First-principles data

Formula, Symmetry, System, Method, E_vac − EF [eV]
(001)-oriented YP surface, "Fm-3m, No. 225", film 22.4 angstroms in thickness, GGA-PBEsol, 4.23